DFT results

bilayer with SnS2 on top of MoTe2; r²SCAN+rVV10 with HSE06 band edges (remark: unreliable, as it has next to no gap; this method failed a lab check: barrier for holes); valence band offset of the bottom layer with respect to the top layer 2.25 eV
bilayer with ZrS2 on top of ZrSe2; r²SCAN+rVV10 with HSE06 band edges (remark: this method failed a lab check: barrier for holes); valence band offset of the bottom layer with respect to the top layer 0.990 eV
MoS2 on ZrSeS; r²SCAN+rVV10 with HSE06 band edges (remark: this method failed a lab check: barrier for holes); valence band offset of the bottom layer with respect to the top layer -0.0198 eV
bilayer with ZrSeS on top of WSi2N4; r²SCAN+rVV10 with HSE06 band edges (remark: this method failed a lab check: barrier for holes); valence band offset of the bottom layer with respect to the top layer 0.592 eV
bilayer with PtTeS on top of Mo0.25W0.75S2; r²SCAN+rVV10 with HSE06 band edges (remark: this method failed a lab check: barrier for holes); valence band offset of the bottom layer with respect to the top layer 0.465 eV
bilayer with SnSe2 on top of PdS2; r²SCAN+rVV10 with HSE06 band edges (remark: this method failed a lab check: barrier for holes); valence band offset of the bottom layer with respect to the top layer 0.268 eV
bilayer with PtS2 on top of MoSSe; r²SCAN+rVV10 with HSE06 band edges (remark: this method failed a lab check: barrier for holes); valence band offset of the bottom layer with respect to the top layer 1.24 eV
bilayer with ZrNCl on top of Sb2Te3; r²SCAN+rVV10 with HSE06 band edges (remark: this method failed a lab check: barrier for holes); valence band offset of the bottom layer with respect to the top layer 2.23 eV
bilayer with SnSe2 on top of MgAl2S4; r²SCAN+rVV10 with HSE06 band edges (remark: this method failed a lab check: barrier for holes); valence band offset of the bottom layer with respect to the top layer 0.559 eV
BiOI on TeO2; r²SCAN+rVV10 with HSE06 band edges (remark: this method failed a lab check: barrier for holes); valence band offset of the bottom layer with respect to the top layer 0.192 eV
bilayer with HfSe2 on top of Mo0.25W0.75Te2; r²SCAN+rVV10 with HSE06 band edges (remark: unreliable, as it has next to no gap; this method failed a lab check: barrier for holes); valence band offset of the bottom layer with respect to the top layer 0.962 eV
bilayer with WS2 on top of PtTe2; r²SCAN+rVV10 with HSE06 band edges (remark: this method failed a lab check: barrier for holes); valence band offset of the bottom layer with respect to the top layer 1.26 eV